rev-vdW-DF2 gives the reaction Ir(cod)(Cp)* → Ir(cyclo[CCHCHCHCH])(cod)* + H* on Ir(111) precovered with 5.6 CO per nm² (1.61 nm² cell, cod: 1,5-cyclooctadiene) (remark: this method missed its lab check on clean surfaces' barriers; the barrier may be too low, as DFT didn't follow the whole path) a forward activation barrier from the adsorbed reactant of 0.00 eV and a transition-state destabilization relative to the clean surface, both energies referenced to the gas (positive = less stable) of 0.09 eV.
transition-state theory on ωB97M-V//r2SCAN+rVV10 with a CCSD(T) cluster correction gives the ligand transfer F* + SiCl3(CH3) → Cl* + SiFCl2(CH3), which hands Cl to a top Si atom (originally bonded to 3 O and 1 F) on amorphous SiO2 with 4.1×10¹⁴ F atoms/cm² (1.45 nm² slab cell) (remark: r2SCAN+rVV10 missed its lab check on barriers; one patch of a glass that a learned potential made; the surface is metastable, as it has a lower form) a log10 of the rate per vacant site in s⁻¹ for barrier crossing from the gas phase, 1 Torr and 150 °C of -20.0, a log10 of the rate per vacant site in s⁻¹ for barrier crossing from the gas phase, 1 Torr and 250 °C of -16.1, a log10 of the rate per vacant site in s⁻¹ for barrier crossing from the gas phase, 1 Torr and 350 °C of -13.5, a log10 of the unimolecular rate constant in s⁻¹ at 150 °C, adsorbed state to transition state of -14.3, a log10 of the unimolecular rate constant in s⁻¹ at 250 °C, adsorbed state to transition state of -9.3 and a log10 of the unimolecular rate constant in s⁻¹ at 350 °C, adsorbed state to transition state of -6.0.
harmonic transition-state theory on r2SCAN+rVV10//rev-vdW-DF2 predicts that the dissociation of CH2* into CH* and H* on the Si-terminated HfSi(210) surface (lattice parameters b < c < a) (remark: the same calculation in rev-vdW-DF2 missed its lab check on barriers) has a log10(k1/s⁻¹), forward step, T = 200 °C of 2.9, a log10(k1/s⁻¹), forward step, T = 300 °C of 4.7, a log10(k1/s⁻¹), forward step, T = 400 °C of 6.0 and a 300 °C reverse rate constant per site at unit coverages, log10(k/s⁻¹) of 6.4.
optB88-vdW on rev-vdW-DF2 geometries gives an ordered monolayer of the alcohol C4H10O (R-OH → RO* + ½ H2, R = butyl) on bare Mo(110) (4.77 molecules per nm², 1 per cell) (remark: not checked against measurements) a reaction energy per molecule relative to the uncoated surface and gas-phase molecules (negative = favorable) of -2.04 eV.
r²SCAN gives the Zn-S pair (Zn_{i}–S_{O}) in zincite (zinc oxide) (lowest-energy configuration for each charge state) (remark: not checked against measurements) a relaxation volume at charge +2, Fermi level at the top of the valence band of 26.9 Å3, a ΔV_rel (q = +2, EF = EC) of 30.2 Å3, a change in formation energy per unit tensile biaxial strain in the (001) plane for charge state +2 with the Fermi level at the valence band maximum of -270 meV/%, a minimum ∂E_form/∂ε over orientations, uniaxial tension along [100] with lateral relaxation, charge state +2, Fermi level at Ev of -73 meV/% and a maximum strain derivative of the defect formation energy over orientations, uniaxial tension along [100], charge state +2, Fermi level at the VBM of -68 meV/%.
HSE gives a Mg atom occupying a Hf lattice site (Mg_{Hf}) in ferroelectric orthorhombic hafnium oxide (μ_tot(q = 0) = 0 μB, μ_tot(q = -1) = 1 μB) (remark: one charge is never the lowest (negative U); the carrier changes its orbital on the way; one vibration describes it poorly; such barriers missed their lab check, and real ones can be far lower) a classical activation energy for hole capture at charge -1, from the CC diagram of 0.46 eV.
r2SCAN+rVV10 predicts that an N atom (in C2H6N; bonded to 2 C, and to Ge of the surface) of reacted Sn(NMe2)4 (split into C6H18N3Sn (on Ge) and C2H6N (on Ge)) on bare (100)-oriented germanium surface with asymmetric dimers in a primitive (2×2) pattern (coverage 0.78 × 10¹⁴ cm⁻²) (remark: other products may be lower) has an internuclear distance of the nitrogen-carbon bond of 1.45 Å, a N–Ge bond length to the surface of 1.87 Å and a vertical offset Δz from the highest non-H atom of the pre-adsorption surface of 1.4 Å.
r2SCAN on r2SCAN+rVV10 geometries predicts that the adsorbed product of the step O-H* + Zr(NEtMe)4 → O-Zr(NEtMe)3* + HNEtMe on (001)-oriented monoclinic ZrO2 after surface hydroxylation (7.5 × 10¹⁴ OH/cm² in bridging sites) (coverage 0.93 × 10¹⁴ cm⁻²) (remark: the product may have lower forms) has a ΔVL on adsorption with respect to the adsorbate-free substrate of -0.54 eV.
PBEsol on HSE06 geometries predicts that the Zn-N pair (Zn_{Al}–N_{O}) in alpha-alumina (charge +1, spin 1/2, about C1 symmetry, nucleus: Al with 6 O at 1.83 to 1.99 Å, 2.87 Å from the atom with the most spin) (remark: this charge is never the stable one; the isotropic part lacks core polarization) has an isotropic hyperfine parameter a for ²⁷Al of 15.0 MHz and a ²⁷Al dipolar hyperfine coupling b (A∥ = a_iso + 2b) of 2.04 MHz.
binary-encounter-Bethe (BEB) theory on Hartree-Fock orbitals with an ωB97M-V threshold gives gaseous InMeF(dmp) (name: (3-dimethylaminopropyl)fluoro(methyl)indium) (remark: this method missed its lab check) a maximum total EI cross section of 22.2 Å².
r²SCAN gives an O atom (bonded to 4 Zn; 2.71 Å from the defect) at interstitial H (charge -1; as H on metal; nearest metals Zn at 1.6 Å, Zn at 1.8 Å, Zn at 3.1 Å, Zn at 3.2 Å and Ga at 3.3 Å) in amorphous GaZnO_x (Ga/Zn = 1/5) (remark: such values missed their lab check; a learned potential made the glass; usually not the lowest form at this charge) a ¹⁷O NMR quadrupolar coupling parameter C_Q of -1.92 MHz and an asymmetry parameter η of the electric field gradient tensor of 0.64.
optB88-vdW//rev-vdW-DF2 gives adsorbed atomic Br on Si-terminated, (112)-oriented tetragonal MoSi2 predosed with O to a coverage of 12.1 × 10¹⁴ atoms/cm² (slab cell with a surface area of 1.24 nm²) (remark: the same calculation in rev-vdW-DF2 missed its lab check on clean surfaces; the surface itself rearranges; the layer rearranges into a higher form than its reference, and a lower one may exist; the layer has a lower arrangement that the search missed; may include a further rebuilding of the surface) an adsorption energy E_ads (negative = bound) of -3.33 eV and an adsorption energy difference from the bare surface (positive if weaker) of -0.08 eV.
ωB97M-V/SMD//B3LYP-D4 gives In-P bond oxidation in an aqueous medium with H2O2 as the oxidizing agent (InP represented by an In(OH)2(H2O)-PH2 cluster) (multistep oxidation, 1 extra explicit water, 1 M etchant) (remark: this method missed its lab check; includes the metal's uptake of water; the metal may hold too few waters) a Gibbs energy change ΔG for forming the prereaction complex from the separated reactants at 25 °C of -0.2 kJ mol⁻¹, a ΔG(INT1) relative to the separated reactants, bond intact and no new ligand but water on the metal after oxidant cleavage, 25 °C of -307.3 kJ mol⁻¹, a Gibbs energy of the In–O bond-forming transition state (TS2) at 25 °C measured from the reactants at infinite separation of -301.0 kJ mol⁻¹, a Gibbs energy of the second intermediate relative to the separated reactants (with the bond whole and a new group other than water on the metal after the oxidant has split, 25 °C) of -310.5 kJ/mol, a Gibbs energy of the third intermediate relative to the separated reactants (with the bond whole and a new group other than water on the metal after the oxidant has split, 25 °C) of -289.8 kJ/mol and a Gibbs free energy of the fourth transition state (In-P bond cleavage) relative to the separated reactants at 25 °C of -279.3 kJ mol⁻¹.
r²SCAN gives an O atom (bonded to 3 In and 1 Zn; 2.97 Å from the defect) at interstitial H (charge -1; as H on metal; nearest metals Zn at 1.9 Å, In at 1.9 Å, Zn at 1.9 Å, Zn at 3.2 Å and Zn at 3.2 Å) in amorphous InZnO_x (In/Zn = 1/2) (remark: such values missed their lab check; a learned potential made the glass; usually not the lowest form at this charge; includes a lasting rearrangement of the glass) a ¹⁷O NMR quadrupolar coupling parameter C_Q of 3.51 MHz and an asymmetry parameter η of the electric field gradient tensor of 0.75.
HSE06 ΔSCF on r2SCAN+rVV10 geometries predicts that a surface Ga atom (bonded to 5 O, and to O of the adsorbate; 1.8 Å below the adsorbate-free surface's top heavy atom) beside the adsorbed product of the step O-GaEt2* + N2O → O-GaEt(OEt)* + N2 (earlier: GaEt3 binds at O-H and loses Et as C2H6) on hydroxylated (010) surface of β-Ga2O3 with OH densities of 5.8 nm⁻² (terminal) and 5.8 nm⁻² (bridging) (coverage 0.73 × 10¹⁴ cm⁻²) (remark: its lab check passed, but had no case like this; the product may have lower forms) has a ΔBE(Ga 2p3/2) vs. the substrate peak of -0.15 eV.
PBEsol (partly with r2SCAN force constants) + T-matrix and Boltzmann transport gives a Mo atom occupying a Si lattice site (Mo_{Si}) in 4H-silicon carbide (4H, Si(k) site, charge state +1, 1 unpaired electron, free-carrier scattering neglected, defect concentration 1×10²⁰ cm⁻³) (remark: the same calculation in r2SCAN missed its lab check on dopants that give free carriers; the defect's scattering is probably a little low; leaves out scattering by the defect's spin or reorientation; rough, as its electronic state depends on the k-points; the force constants are rough; sensitive to a small gap between the defect's levels) an average inverse phonon lifetime due to defects at 2 THz of 1.2 ns⁻¹, an average inverse phonon lifetime due to defects at 3 THz of 22 ns⁻¹, an average inverse phonon lifetime due to defects at 4 THz of 240 ns⁻¹, an average inverse phonon lifetime due to defects at 6 THz of 160 ns⁻¹, an average inverse phonon lifetime due to defects at 8 THz of 110 ns⁻¹ and an average inverse phonon lifetime due to defects at 12 THz of 86 ns⁻¹.
r²SCAN gives an O atom (bonded to 2 In and 1 Ga; 3.39 Å from the defect) at an O vacancy with one H 2.0 Å away (charge -1; as H on metal; the missing O was bonded to 3 In; the metals nearest to the vacant site are In at 1.7 Å, In at 1.7 Å, In at 2.2 Å, Ga at 3.6 Å and Ga at 3.6 Å) in amorphous In-Ga-Zn oxide (In:Ga:Zn = 3:1:2) (remark: not checked against measurements; a learned potential made the glass; metals trap two of the electrons, and in HSE06 such forms are almost never as stable as charge +1; without the cell's charged background, about 0.2 eV higher per unit of positive charge; with the core hole its sign may differ) an initial-state chemical shift of the O 1s binding energy from its mean in the defect-free film of -0.50 eV and an initial-state O 1s core-level shift (CLS) from the same atom's binding energy in the pristine structure of -0.06 eV.
harmonic transition-state theory on rev-vdW-DF2 gives the reaction Pt(CH3)3(Cp)* → Pt(cyclo[CCHCHCHCH])(CH3)3* + H* on Si-terminated PtSi(011) (axes b < a < c) precovered with 5.7 I per nm² (slab cell with a surface area of 1.58 nm²) (remark: this method missed its lab check on clean surfaces' barriers; the layer rearranges into a higher form than its reference, and a lower one may exist; may be too fast, as any rise to the separated fragments isn't counted) a log10 of the reactive uptake coefficient at 300 °C, excluding site blocking by the layer of -18.5.
r2SCAN+rVV10 predicts that the etch step CH2F2(g) → CH2F (on 1 As) + F (on 1 Ga) (CH2F2 breaking its C-F bond) on bare GaAs(110) slab (A_cell = 1.35 nm²) has a scissile F–C bond length in the transition structure of 1.87 Å and a lower bound on the wavenumber of the unstable (imaginary) mode at the TS of 438 cm⁻¹.
transition-state theory on r2SCAN+rVV10 gives the reaction Ti(NMe2)4 → Ti(NMe2)3* + NMe2* (dissociative adsorption) on adsorbate-free AlN(10-10) (in-plane supercell area 0.93 nm²) (remark: this method missed its lab check on barriers; a lower path may exist; crowded by its periodic images) a log10 of the rate coefficient in s⁻¹ for crossing the barrier out of the adsorbed state at 100 °C of -1.5, a log10 of the rate coefficient in s⁻¹ for crossing the barrier out of the adsorbed state at 200 °C of 1.5, a log10 of the rate coefficient in s⁻¹ for crossing the barrier out of the adsorbed state at 300 °C of 3.4 and a log10 of the rate coefficient in s⁻¹ for crossing the barrier out of the adsorbed state at 400 °C of 4.8.
RPBE gives a Ge dangling bond (backed by two Ge and one Si) near the interface of SiO2 on relaxed Si0.25Ge0.75(001) (0.5 Å into the Si0.25Ge0.75 from interface 2, total charge 0, reaction: Ge• + H2O → Ge-OH + H) (remark: one path at one site in one model; the released atom ends up bonded, not free; an end point may not be fully relaxed; more than one step, with one saddle converged; not checked against measurements) a TS energy referenced to the separated reactants, neutral dangling bond and gas-phase H2O of 2.04 eV.
harmonic transition-state theory on rev-vdW-DF2 gives the reaction RuCl2(CO)3* → RuCl(CO)3* + Cl* on Ru/Si-terminated CsCl-type RuSi(110) precovered with 10.3 H per nm² (0.97 nm² cell) (remark: this method missed its lab check on clean surfaces' barriers; may be too fast, as any rise to the separated fragments isn't counted) a log10(k1/s⁻¹), forward step, T = 200 °C of 8.3, a log10(k1/s⁻¹), forward step, T = 300 °C of 9.2, a log10(k1/s⁻¹), forward step, T = 400 °C of 9.8 and a log10 of the reactive uptake coefficient at 300 °C, excluding site blocking by the layer of 0.0.
ωB97M-V/SMD//B3LYP-D4 predicts that the aqueous cleavage of the Si-F bond of Si(SiH3)3-F (a cluster model of silicon after a halogen's etch) by acid hydrolysis with H3O⁺ (4 further explicit waters, etchant at 1 mol/L, associative path) (remark: this method missed its lab check; rough, as its top isn't a saddle; probably too high, as the hydronium must stay beside the bond) has a ΔG‡ at 25 °C (maximum rise in G from the reactants or any prior minimum) of 69.4 kJ mol⁻¹, a base-10 logarithm of the per-bond Eyring rate in s⁻¹ at 25 °C and an etchant concentration of 1 mol L⁻¹ of 0.6 and a log_10 of the second-order transition-state theory rate constant per bond in M⁻¹ s⁻¹ (25 °C, dilute limit) of 0.6.
PBEsol + Kubo-Greenwood gives a random distribution of Mo on the Ru sublattice of ruthenium (space group P6_3/mmc) (concentration of 6.2 per 100 host sites, no thermal vibrations, isotropic average) a residual (zero-temperature) resistivity of 7.1 uOhm cm and a ρ_res/c (c = defect concentration) of 1.1 μΩ cm per % of sites.
r²SCAN gives Cd-substituted InSb (F-43m, 1.56% Cd occupancy on the In site, 2.3×10²⁰ cm⁻³) (ordered neutral dopants, lattice constants fixed at pristine r2SCAN+rVV10 values) (remark: not checked against measurements) a SOC-induced change in E_VBM − EF (undoped host, rigid-band approximation, same hole concentration) of 0.124 eV.
PBEsol on HSE06 geometries gives an O vacancy with added F (charge +1; 0.8 Å into the amorphous Al2O3 from the interface at the Ga face (0001) of Al0.25Ga0.75N; nearest its centre are F at 0.0 Å, Al at 1.9 Å and Ga at 2.0 Å) in a stack of Al2O3/Al0.25Ga0.75N(0001) stack (remark: atoms' shifts narrowly missed their lab check; one small model of the interface; the glass has partly ordered) an initial-state ΔBE(O 1s) due to the defect (avg. of 2 atoms, 2.7 Å from defect center) of 0.53 eV, an initial-state ΔBE(O 1s) due to the defect (avg. of 2 atoms, 2.9 Å from defect center) of 0.45 eV, a defect-induced initial-state N 1s CLS of a single atom at 3.1 Å from the centre of the defect of 0.45 eV, a defect-induced initial-state Al 2p CLS of a single atom at 3.1 Å from the centre of the defect of 0.47 eV, a defect-induced initial-state O 1s CLS of a single atom at 3.2 Å from the centre of the defect of 0.35 eV and a defect-induced initial-state N 1s CLS of a single atom at 3.2 Å from the centre of the defect of 0.47 eV.
r2SCAN+rVV10//rev-vdW-DF2 gives SiH2Cl2* → SiH2Cl* + Cl* on NiSi(111), Ni/Si termination, 1.9 OCH(CH3)CH2NMe2 per nm² precoverage (1.54 nm² cell, dmap: 1-dimethylamino-2-propoxide) (remark: the same calculation in rev-vdW-DF2 missed its lab check on clean surfaces' barriers; an adsorbed state may be short-lived; only a state on top of the layer, and a chemisorbed one may have been missed; the layer has a lower arrangement that the search missed; the barrier may be too high, as the path starts above the reactants' lowest state; only an estimate, as no saddle converged) a forward activation barrier from the adsorbed reactant of 0.43 eV.
r²SCAN gives substitutional Ge on the Mo site in amorphous Mo2C (mean of the per-site values) (remark: not checked against measurements; a learned potential made the glass) an E_sub with μ_Ge and μ_Mo set to the bulk elements of 0.50 eV.
LAK ΔSCF on r2SCAN geometries gives an O atom (neighbours In at 2.07 Å (which has 5 O), In at 2.08 Å (5 O), In at 2.11 Å (5 O); 2.34 Å from the defect) at interstitial H (charge -1; as H on metal; nearest metals In at 1.8 Å, In at 2.1 Å, In at 2.3 Å, In at 2.8 Å and In at 3.5 Å) in amorphous InGaO_x (In/Ga = 3/1) (remark: not checked against measurements; a learned potential made the glass; usually not the lowest form at this charge; without the cell's charged background, about 0.2 eV higher per unit of positive charge) an O 1s chemical shift in binding energy, referenced to the average of all O sites in the defect-free film of -0.17 eV.
CCSD(T) with measured sublimation enthalpies predicts that the reaction Pt(CH3)2(cod)(g) + 10 N2H4(g) → Pt(s) + 10 HCN(g) + 9 H2(g) + 10 NH3(g) (cod: 1,5-cyclooctadiene) has a ΔH(298 K) of reaction of -2.61 eV.
transition-state theory on HSE06-D3(BJ)//r2SCAN+rVV10 gives the etch step (*N)SiCl3 + Cl2(g) → *NCl + SiCl4(g) (Cl2 breaking the last Si-N back bond; once the site has reacted with 2 HCl) on Cl/NH-terminated β-Si3N4(0001) (6.0 Cl/nm², 6.0 NH/nm²) (A_cell = 1.50 nm²) (remark: r2SCAN+rVV10 missed its lab check on barriers; a lower path may exist; includes the strain of a crowded layer) a base-10 logarithm of the reaction rate in s⁻¹ per unoccupied site, starting from the gaseous reactant at 1 Torr and 25 °C of -34.6, a base-10 logarithm of the reaction rate in s⁻¹ per unoccupied site, starting from the gaseous reactant at 1 Torr and 250 °C of -18.7, a base-10 logarithm of the reaction rate in s⁻¹ per unoccupied site, starting from the gaseous reactant at 1 Torr and 600 °C of -10.2, a common logarithm of the rate coefficient in s⁻¹ for crossing the barrier from the adsorbed state at 25 °C of -28.5, a common logarithm of the rate coefficient in s⁻¹ for crossing the barrier from the adsorbed state at 250 °C of -11.4 and a common logarithm of the rate coefficient in s⁻¹ for crossing the barrier from the adsorbed state at 600 °C of -2.2.
r²SCAN gives interstitially incorporated Rh in amorphous ZrSiO4 (defect charge 0, energetically preferred site of each cell, arithmetic mean over cells) (remark: a learned potential made the glass) a Bader charge of Rh of 0.29 e and a spin moment of the whole cell (N↑ − N↓) of 1 μ_B.